Calculated properties

CoIr2Ru2 [R3m], +1.5% strain applied along the [0001] axis / DFT-PBEsol / electronic DOS in a window of about ±0.2 eV centered on the Fermi energy: 1.119 states/eV per atom / spin polarization ratio near the Fermi energy: -9.66 % / highest spin moment of any atom: 1.385 Bohr magnetons / strain energy per atom: 5.180 meV per atom / axial stress under uniaxial loading (tensile positive): 8.495 GPa
WTiO4 [I-4m2] / optB88-vdW / electronic DOS in a window of about ±0.2 eV centered on the Fermi energy: 0.302 states/eV per atom
In2Ca [P6_3/mmc], under biaxial strain of +1% in the (10-10) plane / PBE+D3(BJ) / electronic DOS in a window of about ±0.2 eV centered on the Fermi energy: 0.169 states/eV per atom
NiCo2FeB4 [Pm] / DFT-PBE / electronic DOS in a window of about ±0.2 eV centered on the Fermi energy: 0.314 states/eV per atom / spin polarization ratio near the Fermi energy: -28.48 % / highest spin moment of any atom: 0.425 Bohr magnetons
PbBa2GeO6 [P4/mmm], with the lattice vectors of Ba2PbSnO6 / DFT (r2SCAN) / electronic DOS in a window of about ±0.2 eV centered on the Fermi energy: 0.375 states/eV per atom
TaHf2Se6 [P-3m1] / MS2 / electronic DOS in a window of about ±0.2 eV centered on the Fermi energy: 0.283 states/eV per atom
NiPt2RuGe4 [Pm] / DFT-PBE / electronic DOS in a window of about ±0.2 eV centered on the Fermi energy: 0.366 states/eV per atom
Ta2VMoP4 [Pm], -2% uniaxial strain along [010] / DFT-PBE / electronic DOS in a window of about ±0.2 eV centered on the Fermi energy: 0.394 states/eV per atom / strain energy per atom: 3.982 meV per atom / axial stress under uniaxial loading (tensile positive): -4.126 GPa
rammelsbergite (NiAs2) [Pnnm], +3.6% uniaxial strain along [010] / DFT (r2SCAN) / electronic DOS in a window of about ±0.2 eV centered on the Fermi energy: 0.395 states/eV per atom / strain energy per atom: 14.67 meV per atom / axial stress under uniaxial loading (tensile positive): 7.790 GPa
AlCo2CuO4 [C2/m], under biaxial strain of +0.75% in the (001) plane / DFT-PBEsol / electronic DOS in a window of about ±0.2 eV centered on the Fermi energy: 0.340 states/eV per atom / strain energy per atom: 1.159 meV per atom / half-trace of the in-plane stress tensor (compression negative): 2.706 GPa
Pd6CoMn [P4/mmm] / LDA (VWN) / electronic DOS in a window of about ±0.2 eV centered on the Fermi energy: 1.313 states/eV per atom / spin polarization ratio near the Fermi energy: -46.90 % / highest spin moment of any atom: 3.846 Bohr magnetons
TaSnS3Se, sheet, +2% biaxial strain in its plane / DFT (r2SCAN) / electronic DOS in a window of about ±0.2 eV centered on the Fermi energy: 0.336 states/eV per atom / strain energy per atom: 6.723 meV per atom / average in-plane stress σ2D (+ tensile, − compressive): 1.468 N/m
Mn2As [P4/nmm], no spin / DFT-PBE / electronic DOS in a window of about ±0.2 eV centered on the Fermi energy: 1.132 states/eV per atom
IrFeCeP2 [I-4m2] / DFT-PBE (remark: doubtful) / electronic DOS in a window of about ±0.2 eV centered on the Fermi energy: 1.251 states/eV per atom
HfZr2N3 [Immm] / optB88-vdW / electronic DOS in a window of about ±0.2 eV centered on the Fermi energy: 0.320 states/eV per atom
PdPt3GeSi3 [Pm], (100) in-plane biaxial strain of -1.5%, no out-of-plane cell relaxation / DFT-PBE / electronic DOS in a window of about ±0.2 eV centered on the Fermi energy: 0.243 states/eV per atom / strain energy per atom: 8.458 meV per atom / half-trace of the in-plane stress tensor (compression negative): -5.825 GPa